| Formula | Space group | System | Functional | Remark | Result |
|---|---|---|---|---|---|
| Au-In-Bi compound AuInBi | P6₃mc | (10-10) face, 7.8 Å film | r²SCAN | - | density of states within about 0.2 eV of the Fermi level 0.426 states/eV per atom |
| Hf₂AlB₆ (hafnium aluminum boride) | - | (10-10)-oriented slab, about 9 Å thick ({11-20} on the underlying hexagonal axes), with Zr for the outermost Hf | PBEsol | doubtful | density of states within about 0.2 eV of the Fermi level 0.355 states/eV per atom |
| (100)-oriented CrB-type NbB surface | - | 8.2 Å film | r²SCAN | - | density of states within about 0.2 eV of the Fermi level 0.524 states/eV per atom |
| Sc₂InS (scandium indium sulfide) | R-3m | (11-20) face, 7.1 Å film | HSE06 | - | density of states within about 0.2 eV of the Fermi level 0.504 states/eV per atom |
| FeIr3Zn2 | Cmmm | (010) surface, 19.0 Å film | HSE06 | - | density of states within about 0.2 eV of the Fermi level 0.296 states/eV per atom; spin polarisation near the Fermi level 2.53 %; largest spin moment on one atom 3.694 μB |
| Ba-Sr-Zn-Sn compound BaSrZn₂Sn₂ | P-3m1 | - | r²SCAN | - | density of states within about 0.2 eV of the Fermi level 0.194 states/eV per atom |
| GaSn₂Sb (gallium tin antimonide) | I-42d | (110) face, 11.2 Å film | optB88-vdW | - | density of states within about 0.2 eV of the Fermi level 0.164 states/eV per atom |
| Zr-Ag compound Zr₂Ag₃ | P4/nmm | (100) face, 7.0 Å film | HSE06 | - | density of states within about 0.2 eV of the Fermi level 0.633 states/eV per atom |
| Ti-In compound Ti₂In₃ | P4/m | - | PBEsol | - | density of states within about 0.2 eV of the Fermi level 0.641 states/eV per atom; shear modulus (Hill average) 54.96 GPa; Young's modulus (Hill average) 139.0 GPa; elastic constant C11 161.9 GPa; elastic constant C12 63.69 GPa; elastic constant C13 71.83 GPa |
| HfTaNb2C4 | R3m | (11-20) surface, 7.9 Å film | HSE06 | - | density of states within about 0.2 eV of the Fermi level 0.237 states/eV per atom |
| ScNi4As2 | P42/mnm | (001) surface, 5.6 Å film | PBEsol | - | density of states within about 0.2 eV of the Fermi level 0.965 states/eV per atom |
| Ti2WAl | P4/mmm | - | rMS-RPBEl | - | density of states within about 0.2 eV of the Fermi level 0.576 states/eV per atom; mean Fermi velocity 4.062 10⁵ m/s |
| Ru-Ir compound Ru₃Ir | P-6m2 | (11-20) face, 8.1 Å film | LDA | - | density of states within about 0.2 eV of the Fermi level 1.454 states/eV per atom |
| Nb₂Se₃ (niobium selenide) | P3m1 | 2D form, 2 layers | HISS | - | density of states within about 0.2 eV of the Fermi level 0.332 states/eV per atom |
| Zn-Ga-Al compound Zn₂Ga₂Al₃ | C2/m | (100) face, 5.7 Å film | HSE03 | doubtful | density of states within about 0.2 eV of the Fermi level 0.427 states/eV per atom |
| Au-Ag compound AuAg₄ | - | (110)-oriented slab, about 9 Å thick ({210} on the underlying cubic axes) | HSEsol | - | density of states within about 0.2 eV of the Fermi level 0.237 states/eV per atom |